Computed values

ωB97X-D3(BJ) gives the transition state of the gas-phase silylation Ta(N(CH3)2)5 + SiH2Cl2 → Ta(N(CH3)2)4(SiHCl2) + HN(CH3)2 (singlet path, step 1 of 2) a d(Ta–N) for the bond broken by the reaction of 2.22 Å, a Mayer bond order of the Ta–N bond broken in the reaction of 0.57, a d(H–Si) for the bond broken by the reaction of 1.82 Å, a Mayer bond order of the H–Si bond broken in the reaction of 0.76, a r(Ta–Si) for the bond made in the reaction of 4.33 Å and a Ta-Si MBO (bond formed on reaction) of 0.00.